{"compound": "spinel Fe2GeO4", "system": "start: r²SCAN+U", "method": "G0W0 from r²SCAN+U", "band gap by G0W0 from r2SCAN+U [eV]": 1.97, "least direct gap within one spin by G0W0 from r2SCAN+U [eV]": 2.00, "splitting of the conduction edge between the spins by G0W0 from r2SCAN+U [eV]": 0.00, "splitting of the valence edge between the spins by G0W0 from r2SCAN+U [eV]": 0.00, "experimental value": "optical gap = 2.3 eV (spinel, single crystal, approximate, optical absorption edge)"}